Li3LuSb2 (P-3m1, #164) | r2SCAN | ΔE<sub>f</sub> -0.91 eV atom⁻¹
Nb2O2BrF5 (P1) | HSE06 | theoretical minimum direct band gap 2.69 eV
Cs<sub>2</sub>NbOBr<sub>5</sub> (P4/nmm, no. 129) | r2SCAN | ΔE<sub>f</sub> -1.81 eV atom⁻¹
Na3Cu2SiP3 (Pmmn) | r2SCAN+rVV10 | volume 17.3 Å³ per atom
Co<sub>4</sub>Be<sub>3</sub> (R-3, no. 148) | r2SCAN | ΔE<sub>f</sub> -0.13 eV atom⁻¹
ScFe<sub>2</sub>B<sub>2</sub> (I4/mmm, no. 139) | r2SCAN (remark: the magnetic order is undecided) | largest atom-resolved magnetic moment 1.91 μ_B | μ<sub>0M</sub> 0.77 T | Fermi-level spin polarization magnitude 32 % | ferromagnetic stabilization energy relative to the lowest competing magnetic order 3 meV per magnetic atom
La<sub>4</sub>O<sub>5</sub>Te (I-4, no. 82) | r2SCAN | theoretical density 6.34 g/cc | energy relative to competing phases 80 meV/atom | cohesive energy E<sub>c</sub> 6.63 eV atom⁻¹
Nb<sub>3</sub>C<sub>14</sub>Te<sub>6</sub> (P-6, no. 174) | r2SCAN+rVV10 (remark: the magnetic order is undecided) | total magnetic moment per atom 0.13 Bohr magnetons per atom
W<sub>2</sub>CrB<sub>5</sub> (Amm2, no. 38) | r2SCAN | bulk modulus K 298 GPa
Tl<sub>3</sub>CoCl<sub>5</sub> (P222<sub>1</sub>, no. 17) | r2SCAN+U | total magnetic moment per atom 0.00 Bohr magnetons per atom
Ba2Mn2As3F (Imm2) | r2SCAN | theoretical density 5.47 g/cc | energy relative to competing phases -3 meV/atom | cohesive energy E<sub>c</sub> 4.10 eV atom⁻¹ | electronic density of states at the Fermi level N(E<sub>F</sub>) 0.03 per eV per atom
Rb<sub>3</sub>Cu<sub>2</sub>Ge<sub>2</sub>Cl<sub>13</sub> (Pmm2, no. 25) | r2SCAN+rVV10 | theoretical density 3.32 g/cc | energy relative to competing phases 48 meV/atom | cohesive energy E<sub>c</sub> 3.17 eV atom⁻¹